wurtzite ZnTe [#186] (initially wurtzite) was studied in DFT (PBEsol), where its total energy with respect to the P63mc structure (form 1) equals 3.72 meV per atom.